Computed values

otherwise H-terminated Si(001)-(2×1), reaction GaCl3(g) → GaCl2* + Cl* (dissociative adsorption; GaCl2 goes to the Ge atom and Cl to the Si atom) at the two atoms of one dimer (bare Si and bare Ge), cell cross-section 2.36 nm² parallel to the surface by r²SCAN+rVV10 -> zero-point correction to the reaction energy (from the separated reactants to the product) 0.04 eV
non-crystalline La2Si2O7, reaction La-O + HF → La-F + H-O of one molecule with one La-O bond, single site chosen for a low-energy TS and product: bond length 2.36 Å, La under attack bound to 7 O, departing O bound to 3 La with angles of 109° and 110° to that bond by r²SCAN+rVV10 (remark: a learned potential made the glass; other bonds change too; the molecule falls apart with no barrier; the attacked bond doesn't fully break) -> zero-point correction to the reaction energy (from the free gas and the empty glass) 0.08 eV
pristine amorphous HfO2, reaction MoO2Cl2 → MoO2Cl* + Cl* (dissociative adsorption), calculated in a cell of 1.19 square nanometers by r²SCAN+rVV10 (remark: one patch of a glass that a learned potential made) -> zero-point correction to the reaction energy (from the separated reactants to the product) 0.05 eV
non-crystalline ZrSiO4, reaction Si-O + H2O → Si-OH + H-O of one molecule with one Si-O bond, for one 1.64 Å Si–O bond chosen for a low-energy transition state, attacked Si bonded to 4 O, leaving O bonded to 1 Si and 2 Zr at 100° and 137° to that bond by r²SCAN+rVV10 (remark: a learned potential made the glass; other bonds change too; the attacked bond doesn't fully break) -> zero-point correction to the reaction energy (from the free gas and the empty glass) 0.10 eV
non-crystalline Hf2Si2O5N2, reaction Si-O + H2O → Si-OH + H-O of one molecule with one Si-O bond, single representative site, bond length 1.59 Å, bond angle 129° at the leaving O, nearest neighbors 4 O for the attacked Si and 1 Si and 1 Hf for the leaving O by r²SCAN+rVV10 (remark: a learned potential made the glass; other bonds change too; the attacked bond doesn't fully break) -> zero-point correction to the reaction energy (from the free gas and the empty glass) 0.15 eV
clean GaN(000-1)-2×2 with Ga adatoms, reaction H2O(g) → OH* + H* (dissociative adsorption; OH goes to the Ga adatom and H to the N rest atom) at an adatom and the nearest rest atom (bare Ga and bare N), 1.05 nm² cell by r²SCAN+rVV10 -> zero-point correction to the reaction energy (from the separated reactants to the product) 0.10 eV
SiO2(101) (α-cristobalite, 4.9 single silanols/nm²), reaction O-SiH2(NEt2)* + OH → O-SiH(NEt2)* + H2O (hydrogen abstraction by a radical; following O-H* + SiH2(NEt2)2 → O-SiH2(NEt2)* + HNEt2; the grafted Si is bonded to one O of the surface), calculated in a cell of 1.63 square nanometers by r²SCAN+rVV10 -> zero-point correction to the reaction energy (from the separated reactants to the separated products) 0.09 eV
otherwise clean Si(001)-2×1, with one C atom in the nearest like top site that isn't bonded to the site, reaction SiH2* → SiH* + H* (decomposition of an adsorbed fragment; the group's H moves to a surface Si atom that is two bonds from its site) bridging the two atoms of one dimer (Si and Si), 2.36 nm² cell by r²SCAN+rVV10 (remark: the path was followed in a higher electronic state) -> zero-point correction to the reaction energy -0.02 eV
bare niobium (110) facet, etch step ClF3(g) → Cl (on 3 Nb) + 3 F (each on 3 Nb) (ClF3 breaking its Cl-F bond), simulation cell with a 1.23 nm² cross-section parallel to the surface by r²SCAN+rVV10 -> zero-point correction to the reaction energy (from the separated reactants to the product) -0.01 eV
otherwise clean Si(001)-2×1, reaction Ge2H5* → GeH2* + GeH3* (decomposition of an adsorbed fragment; the group's GeH3 moves to a surface Si atom that is bonded to its site, and its Ge atom bonds to a surface Si atom that is bonded to its site) at neighbouring atoms of two dimers in one row (Si-Ge2H5 and Si-H), 2.36 nm² cell by r²SCAN+rVV10 (remark: a state with two lone dangling bonds may have a lower, spin-polarized form) -> zero-point correction to the reaction energy 0.01 eV
a-Si3N4 with 4.3 NH2/nm² and 4.3 NH/nm², etch step (*N)2SiF2 + HCl(g) → (*N)SiClF2 + *NH (HCl breaking the Si-N back bond; once the site has reacted with 1 HF), Si site, starting coordination 2 F (1.59, 1.61 Å) + 2 N (1.73, 1.75 Å), rupture of the 1.73 Å bond, lateral cell area 1.16 nm² by r²SCAN+rVV10 (remark: its edge-sharing tetrahedra may be unusually reactive; one patch of a glass that a learned potential made; one site of one small amorphous model; the surface is metastable, as it has a lower form) -> zero-point correction to the reaction energy (from the separated reactants to the product) 0.16 eV
hexagonal wurtzite ZnO(0001) surface hydroxylated with 5.6 bridge-bonded OH per nm², reaction OH* + aniline → NHPh* + H2O (surface group's replacement), cell cross-section 1.08 nm² parallel to the surface by r²SCAN+rVV10 (remark: the polar slab has an unscreened field; the product isn't quite the equation's) -> zero-point correction to the reaction energy (from the separated reactants to the separated products) -0.09 eV
amorphous InGaZnO4 surface with 6.9 OH groups per square nanometer, reaction O-H* + AlMe2(OiPr) → O-AlMe(OiPr)* + CH4 (first ligand exchange), calculated in a cell of 1.16 square nanometers by r²SCAN+rVV10 (remark: one patch of a glass that a learned potential made) -> zero-point correction to the reaction energy (from the separated reactants to the separated products) 0.01 eV
clean GaN (11-20), reaction Al (adatom) + Ga (top layer) → Al (top layer) + Ga (adatom) (an adatom's exchange into the top layer), cell cross-section 1.14 nm² parallel to the surface by r²SCAN+rVV10 -> zero-point correction to the reaction energy 0.03 eV
Ge(001)-(2×1):H, reaction H(g) + H* → H2(g) (abstraction by a radical) at a surface Ge atom, cell cross-section 2.56 nm² parallel to the surface by r²SCAN+rVV10 -> zero-point correction to the reaction energy (from the separated reactants to the separated products) 0.07 eV
Pt(111) with a terrace F density of 8.4 per nm², etch step *PtF4 + *F → PtF5(g) (the Pt is an adatom, and takes F from the terrace), simulation cell with a 1.07 nm² cross-section parallel to the surface by r²SCAN+rVV10 (remark: its electronic state is in doubt; the open-shell product is less sure) -> zero-point correction to the reaction energy (to the separated products) -0.01 eV
amorphous SiBCN with 8 at.% H (Si28B24N54C8H10 model), reaction Si-C + NH3 → Si-NH2 + H-C of one molecule with one Si-C bond, one representative site, d(Si–C) = 1.88 Å, attacked Si bound to 3 N + 1 C, leaving C to 1 B + 3 Si, ∠Si–C–X = 77°, 99°, 115° by r²SCAN+rVV10 (remark: the glass is a bond-switching model; this glass's gap and easiest reactions may be those of defects; counted from a lower form of the glass) -> zero-point correction to the reaction energy (from the free gas and the empty glass) 0.10 eV
borophosphosilicate glass with a 3:2:14 molar ratio of boron to phosphorus to silicon (model composition Si28B6P4O75), reaction P-O + H2O → P-OH + H-O of one molecule with one P-O bond, single representative site, bond length 1.57 Å, bond angle 127° at the leaving O, nearest neighbors 4 O for the attacked P and 1 P and 1 Si for the leaving O by r²SCAN+rVV10 (remark: the glass is a bond-switching model) -> zero-point correction to the reaction energy (from the free gas and the empty glass) 0.12 eV
(100) facet of δ-ZnCl2, ligand transfer Cl* + H(Me2amd) → Me2amd* + HCl (Me2amd = N,N'-dimethylacetamidinate), which hands Me2amd to a top Zn atom (originally bonded to 4 Cl), simulation cell with a 1.82 nm² cross-section parallel to the surface by r²SCAN+rVV10 (remark: other bonds change too; the product has a lower form) -> zero-point correction to the reaction energy (from the separated reactants to the separated products) -0.16 eV
fluorinated α-Al2O3(0001), with 15.3 F per nm², ligand transfer F* + SiCl4 → Cl* + SiFCl3, which hands Cl to a top Al atom (originally bonded to 3 O and 3 F), 1.37 nm² cell by r²SCAN+rVV10 (remark: a surface atom is also pulled from its site; the product has a lower form) -> zero-point correction to the reaction energy (from the separated reactants to the separated products) -0.01 eV
Cu(100) with 1.0 Cl per nm² on its terrace, etch step *CuCl + *Cl → CuCl2(g) (the Cu is an adatom, and takes Cl from the terrace), 1.01 nm² cell by r²SCAN+rVV10 (remark: the open-shell product is less sure) -> zero-point correction to the reaction energy (to the separated products) -0.01 eV
bare tantalum (110) facet, etch step ClF3(g) → Cl (on 3 Ta) + 3 F (each on 3 Ta) (ClF3 breaking its Cl-F bond), simulation cell with a 1.23 nm² cross-section parallel to the surface by r²SCAN+rVV10 -> zero-point correction to the reaction energy (from the separated reactants to the product) -0.01 eV
Si44N62H26 supercell representing amorphous SiN:H with 20 at% H, reaction Si-N + HBr → Si-Br + H-N of one molecule with one Si-N bond, for one representative 1.74 Å Si–N bond, attacked Si coordinated by 4 N, leaving N by 3 Si, at 116° and 126° to the breaking bond by r²SCAN+rVV10 (remark: the glass is a bond-switching model; the molecule splits at another bond first) -> zero-point correction to the reaction energy (from the free gas and the empty glass) 0.16 eV
Rh(111) with a terrace Cl density of 1.0 per nm², etch step *Rh + *Cl → RhCl(g) (the Rh is an adatom, and takes Cl from the terrace), simulation cell with a 0.99 nm² cross-section parallel to the surface by r²SCAN+rVV10 (remark: its electronic state is in doubt; r2SCAN+rVV10's magnetism here may be an artefact; the open-shell product is less sure) -> zero-point correction to the reaction energy (to the separated products) -0.03 eV